First-principles data

| Formula | Case | Theory | C–Ga bond length at the defect [Å] |
|---|---|---|---|
| α-alumina | C<sub>O</sub>–Ga<sub>Al</sub> pair, charge 0, C1 symmetry | HSE06 at r2SCAN's lattice | 1.896 |